Calculated properties

Calculations on VZrHfN3 (space group P3m1, No. 156) (-2.4% biaxial strain in the (0001) plane, other dimensions held) with PET-OMat-S (machine-learned potential) yield an energy relative to the unstrained cell of 21.41 meV/atom and a mean in-plane stress, positive in tension of -13.67 GPa.

With SevenNet-0 (machine-learned potential), we obtain for Co4NiSi10 (space group R-3m) (+3% biaxial strain in the (0001) plane, other dimensions held) an energy relative to the unstrained cell of 22.42 meV/atom and a mean in-plane stress, positive in tension of 8.856 GPa.